InGaZnO4 (amorphous), Ga atom (with a share of the trapped electrons; neighbours O at 1.86, 1.95 and 1.96 Å; nearest metal Zn at 2.80 Å; 3.11 Å from the defect) at an O vacancy holding one H (charge -1; as H on metal; the missing O was bonded to 2 Ga and 1 Zn; nearest metals Ga at 1.9 Å, Zn at 2.5 Å, Ga at 2.9 Å, Ga at 3.1 Å and In at 3.6 Å) by r2SCAN ΔSCF (remark: not checked against measurements; a learned potential made the glass; metals trap two of the electrons, and in HSE06 such forms are almost never as stable as charge +1; includes a lasting rearrangement of the glass; without the cell's charged background, about 0.2 eV higher per unit of positive charge) -> ΔEB(Ga 2p) with respect to the pristine-film Ga average -0.47 eV
amorphous Ga-Zn-O with Ga:Zn = 1:5, H atom (neighbours Zn at 1.65 Å (which has 3 O), Zn at 1.80 Å (3 O); nearest O at 2.51 and 2.60 Å) at interstitial H (charge -1; as H on metal; nearest metals Zn at 1.6 Å, Zn at 1.8 Å, Zn at 2.6 Å, Ga at 2.9 Å and Zn at 3.2 Å) by HSE06 on r2SCAN geometries (remark: such values missed their lab check, which had only other elements; a learned potential made the glass; usually not the lowest form at this charge) -> C_Q(²H) 0.078 MHz, quadrupole asymmetry parameter η 0.09
gas-phase ion-pair formation e⁻ + AlH(OEt) → AlH⁻ + OEt⁺ (rearranged) + e⁻ by CCSD(T)//ωB97X-D3(BJ) (remark: not checked against measurements) -> thermodynamic threshold (T = 0 K) 9.55 eV
adsorbate-free monoclinic HfO2(001) surface, ordered monolayer of the phosphonic acid C6H7O3P (R-PO(OH)2 → RPO3H* + H*, R = phenyl, H* on a surface anion), 3.79 molecules/nm², 2 per cell by rev-vdW-DF2 (remark: not checked against measurements; includes a rearrangement of the surface) -> energy change per molecule on reaction of the gas with the uncoated surface (negative if energy is released) -3.67 eV, areal reaction energy ΔE/A (uncoated surface and gas as reference, ΔE < 0 favorable) -13.9 eV/nm²